| formula | space group | case | theory | remark | work function [eV] |
|---|---|---|---|---|---|
| RhPtPd4 | - | (001) film, about 13 Å thick (on the ordered crystal's own axes), with Ni for the outermost Pd | PBEsol | - | 4.91 |
| Sn₂Ta (100) surface | Fddd | 5.6 Å thick layer | PBEsol | - | 4.51 |
| Zn₂PtTa (110) surface | P4mm | 6.0 Å thick layer | r2SCAN+rVV10+SOC | - | 4.64 |
| Cu₂La₂CaO₆ (101) surface | I4/mmm | 11.1 Å thick layer | vdW-DF3-opt1 | - | 4.57 |
| PtIr₂Ge₄ (001) surface | C2/m | 16.9 Å thick layer | r2SCAN | - | 4.76 |
| ScYTe (100) surface | P4/nmm | 6.3 Å thick layer | r2SCAN | - | 3.36 |
| Al₂NiNb (110) surface | P4/mmm | 8.0 Å thick layer | r2SCAN | - | 4.42 |
| NbIr4Al5 | P4/mmm | (110) surface, 8.4 Å film | rev-vdW-DF2 | - | 5.04 |
| GaAg₂PdF₆ (110) surface | P1̄ | 12.9 Å thick layer | LDA | doubtful: the cells may differ in a second way, such as a distortion that only some of them made, so their differences needn't come from the stated change | 6.68 |
| Fe2CoNi | R3m | (11-20) surface, 7.4 Å film | r2SCAN+rVV10 | doubtful: the cells may differ in a second way, such as a distortion that only some of them made, so their differences needn't come from the stated change | 4.16 |
| Nb4InB2P | P-6m2 | (11-20) surface, 8.2 Å film | SG4 | - | 3.71 |
| ZnPtRhTi (100) surface | I4̄m2 | 6.0 Å thick layer | HSE06 | - | 4.47 |
| TaVCSe₂ | - | nanosheet | PBEsol | doubtful | 4.80 |
| Ga₄Mn₃ (101̄1) surface | R3̄m | 10.6 Å thick layer | r2SCAN+rVV10 | - | 4.29 |
| CuMoTi₆ (100) surface | I4/mmm | 6.4 Å thick layer | PBEsol | - | 4.18 |
| GaMg₃ (112̄0) surface | P6̄m2 | 7.9 Å thick layer | OFR2 | - | 3.56 |